Computed values

Cu3ZnTe4 in P-43m, neutral Cu-on-Te antisite, 32-atom cell | DFT-r2SCAN | electronic DOS in a window of about ±0.4 eV centered on the Fermi energy: 0.617 states/eV per atom
MnAgO4 in P21/c, (010) face, 4.2 Å slab | DFT-r2SCAN | E_vac − E_CBM: 5.5 eV
FeCo2PtNi4 in Pmmm | AM05 | electronic DOS in a window of about ±0.4 eV centered on the Fermi energy: 1.150 states/eV per atom | spin polarisation in the vicinity of the Fermi level: -56.29 % | largest on-site spin moment: 2.676 μB
Pd12CuSb3 in P4/mmm, neutral Sb-on-Pd antisite (site 4 of 5), 32-atom cell, from the pure elements | PET-MAD-S 1.6 (machine-learned potential) | energy of formation: -0.2 eV
Ir8SiGe3 in Pm | DFT-HSE06 | computed band gap E_g: 0.0 eV
ZnCoSrP in P4/nmm, (101) face, 3.5 Å slab | DFT-r2SCAN (remark: doubtful) | electron work function: 4.1 eV
PbSrSi in Pnma | DFT-PBEsol | formation energy per atom: -0.2 eV/atom
SnSi6C4Ge3 in P1, B substituting for Si (site 1 of 6), 1 in 18 | DFT (LDA) (remark: doubtful: it includes the strain energy of another functional's geometry) | substitution energy: 1.5 eV
Cu2YbLiP2 in P-3m1, neutral P-on-Cu antisite, 24-site supercell, all Δμ = 0 relative to the elemental phases | DFT-PBEsol | energy of formation: 1.6 eV
beta-CuCNS in P63mc, W replacing Cu, substitution level 1/8 | DFT-r2SCAN | a-axis lattice constant: 3.772 Å | lattice parameter c: 11.01 Å | mean dopant–nearest-neighbour distance: 1.980 Å | ΔV/V (per-atom volumes): 0.038 %
Al8W3Mo3 in Amm2 | DFT-PBEsol | electronic DOS in a window of about ±0.4 eV centered on the Fermi energy: 0.666 states/eV per atom
Hf3Ir2RhAl3 in P-62m, (10-10) surface, 6.2 Å film | MACE-MPA-0 (machine-learned potential) | specific surface energy: 2.0 J/m^2
Ga5Au2 in C2/c, (001) face, 12.3 Å slab | DFT-PBEsol | electron work function: 4.4 eV
Sc3O in P63/mcm | mBEEF | electronic DOS in a window of about ±0.4 eV centered on the Fermi energy: 1.002 states/eV per atom
Ba2SiGeTe6 in P1 | DFT-PBEsol | avg. distance from Ge to its 4 NNs: 2.601 Å
Mo3W2V3 in Immm, (010) face, 8.7 Å slab | DFT-r2SCAN | electronic DOS in a window of about ±0.2 eV centered on the Fermi energy: 0.690 states/eV per atom
LaNi4Si in Cmmm | DFT-HSE06 | electronic DOS in a window of about ±0.4 eV centered on the Fermi energy: 0.419 states/eV per atom
In2Cu3Pd4 in C2/m, (010) face, 4.0 Å slab | DFT-HSE06 (remark: doubtful: it includes the strain energy of another functional's geometry) | specific surface energy: 1.3 J/m^2
Al6CuTi7 in P2/m, neutral Al vacancy (site 3 of 3), 28 atoms/cell | DFT-r2SCAN | average nearest-neighbor outward relaxation at the defect site: -0.004 Å | maximum host-atom displacement: 0.167 Å
MgHg2Te3 in Cm, Se substituting for Te (next to 2 Hg and 2 Mg), 1 in 18 | evGW@r2SCAN | computed widest band gap in the vicinity of the Fermi level: 1.034 eV | computed E_LUMO − E_HOMO: 1.034 eV
TaHf3S2Te5Se in Pm | r2SCAN+D3(BJ) | electronic DOS in a window of about ±0.4 eV centered on the Fermi energy: 0.359 states/eV per atom | Voigt–Reuss–Hill shear modulus: 20.91 GPa | Young's modulus (Voigt–Reuss–Hill average): 50.44 GPa | alloy formation enthalpy from the P2/m parent compounds Hf3TaS2Se6 and Hf3TaS2Te6: 8.030 meV/atom | ν (Hill average): 0.206
K3ZrNb2O9 in P-3m1 | DFT-r2SCAN | electronic DOS in a window of about ±0.4 eV centered on the Fermi energy: 0.391 states/eV per atom
Al2PdTi3 in Cmmm, (100) face, 3.8 Å slab | SevenNet-0 (machine-learned potential) | specific surface energy: 1.7 J/m^2
InZnPS in R3m, (11-20) face, 12.0 Å slab | HISS (remark: doubtful: it includes the strain energy of another functional's geometry) | specific surface energy: 0.6 J/m^2